Simulation summary

C on O's site in a stack of amorphous HfO2 between TiN(001) electrodes with 5.2 more O per nm², 8.1 Å from the electrode's outer plane at interface 1, in the amorphous HfO2, at a site bonded to 4 Hf, 8.6×10¹³ per cm² by LAK (remark: one site in one model; the defect moves or rebonds away from this site; includes another atom's leaving its site; includes a wider rearrangement of the stack; not checked against measurements) -> energy of formation with respect to graphite and isolated O2 molecules, with the Fermi level set by the electrode 8.16 eV